Simulation summary

interstitial fluorine in amorphous gallium zinc oxide (Ga:Zn = 2:1), site where it relaxes to a fluoride ion in charge state -1, F coordinated to two Ga atoms at 1.93 and 1.99 Å, EF at the CBM, relative to ½F2
functional: HSE06 (relaxed in HSE06)
remark: a learned potential made the glass; not checked against measurements; one site in one model
formation energy (charge -1): -3.48 eV

MoO(CH3)Cl2 adsorbate on Mo(110)
functional: RPBE//rev-vdW-DF2
remark: the same calculation in rev-vdW-DF2 missed its lab check; a bond is so stretched that an adsorbate may be little more than its pieces; some starts fell apart, so it may be short-lived
formation energy (against Mo(s), CH4(g), HCl(g), H2O(g) and H2(g)): -2.11 eV

interstitial oxygen in amorphous indium gallium zinc oxide (In:Ga:Zn = 10:1:1), at a site where it rests at charge 0 as a peroxide ion, with O bonded to In at 2.13 Å, In at 2.20 Å, and O bonded to In at 2.14 Å, In at 2.29 Å, In at 2.47 Å, Fermi level at the conduction band minimum, against ½O2
functional: HISS
remark: a learned potential made the glass; not checked against measurements, and a related check on crystals missed; a single hole may be bound too weakly; one site in one model
formation energy (charge -1): 0.00 eV

atomic hydrogen adsorbed on iridium (111) with boron preadsorbed at 23.3 atoms/nm², 1.03 nm² surface supercell
functional: r2SCAN+rVV10//rev-vdW-DF2
remark: the same calculation in rev-vdW-DF2 missed its lab check on clean surfaces; the search may have missed a lower arrangement of the layer
formation energy (against H2(g)): -0.72 eV
change in adsorption energy from the clean surface (positive if weaker): -0.10 eV

Ta(CH3) adsorbed on Si-terminated TaSi2(10-12)
functional: rev-vdW-DF2
remark: this method missed its lab check
formation energy (against Ta(s), CH4(g) and H2(g)): 0.50 eV

chlorine substituting for oxygen in amorphous indium gallium oxide with In:Ga = 2:1, O site, original bond lengths 1.85 Å (Ga), 2.07 Å (In), 2.11 Å (In), Fermi energy at the CBM, relative to ½Cl2 and ½O2
functional: r²SCAN
remark: a learned potential made the glass; not checked against measurements; one site in one model; may include the glass's own relaxation
formation energy (charge +1): 1.62 eV

amorphous InGaZnO4 with one O atom replaced by N, in place of an O atom that was bonded to Ga at 1.85 and 1.86 Å and Zn at 2.11 Å, Fermi level at the bottom of the conduction band, with 1/2 N2 and 1/2 O2 as references
functional: HISS
remark: a learned potential made the glass; not checked against measurements, and a related check on crystals missed; a single hole may be bound too weakly; one site in one model
formation energy (charge 0): 4.59 eV

interstitial hydrogen in amorphous indium gallium oxide (In:Ga = 1:1), mean over 5 sites with 3 In around the hydroxyl's O, Fermi level at the conduction band minimum, against ½H2
functional: HSE
remark: a learned potential made the glass; not checked against measurements
formation energy (charge +1): -0.60 eV